Simulation summary

We ran r²SCAN on CaCuP₂O₇ [P2₁/c] (T = 600 K) and found that its lattice thermal conductivity is 1.7 W/(m K), its isotopically pure lattice thermal conductivity is 1.7 W/(m K), its lattice thermal conductivity in 100 nm grains is 1.6 W/(m K), its lattice thermal diffusivity is 0.55 mm²/s, its isochoric heat capacity is 3.05 MJ/(m³ K) and its heat capacity weighted anharmonic linewidth percent of frequency is 4.3. When ZnBeGe₂N₄ [I4̄] (T = 300 K) is calculated with r²SCAN, the lattice thermal conductivity is 51 W/(m K), the isotopically pure lattice thermal conductivity is 60 W/(m K), the lattice thermal conductivity in 100 nm grains is 18 W/(m K), the lattice thermal diffusivity is 19 mm²/s, the isochoric heat capacity is 2.64 MJ/(m³ K) and the heat capacity weighted anharmonic linewidth percent of frequency is 0.34. We ran r²SCAN on CaCuGeO₄·H₂O [P2₁/c] (T = 600 K) and found that its lattice thermal conductivity (a) is 2.7 W/(m K), its lattice thermal conductivity (b) is 2.8 W/(m K) and its lattice thermal conductivity (c) is 2.7 W/(m K). When Rb₂AgNbS₄ [Fddd] (T = 300 K) is calculated with r²SCAN+rVV10, the lattice thermal conductivity is 0.45 W/(m K), the isotopically pure lattice thermal conductivity is 0.46 W/(m K), the lattice thermal conductivity in 100 nm grains is 0.41 W/(m K), the lattice thermal diffusivity is 0.34 mm²/s, the isochoric heat capacity is 1.32 MJ/(m³ K) and the heat capacity weighted anharmonic linewidth percent of frequency is 7.9.